| Crystal | System | Method | ⟨d(Ga–F)⟩ [Å] | Mean Ga–OH bond distance [Å] | Average gallium–water bond length [Å] | Number of solute–outer water hydrogen bonds with the solute as donor | n<sub>HB</sub> accepted from outer-shell waters |
|---|---|---|---|---|---|---|---|
| [GaF<sub>2</sub>(OH)(H<sub>2</sub>O)<sub>3</sub>] dissolved in water | octahedral, singlet | B3LYP-D4/C-PCM with 12 explicit outer waters | 1.915 | 1.912 | 2.068 | 6 | 7 |